Simulation summary

At the DFT-r2SCAN level, Na₃Li₃Al₂F₁₂ (space group Ia3̄d, no. 230) shows an energy separation between the two highest valence bands of 0.00 eV.
According to r2SCAN+U, BiFeIrO6 (space group P-31c) has an average QTAIM atomic volume of Bi of 14.0 Å^3, an average QTAIM atomic volume of Fe of 8.4 Å^3, an average QTAIM atomic volume of Ir of 11.4 Å^3 and an average QTAIM atomic volume of O of 11.8 Å^3.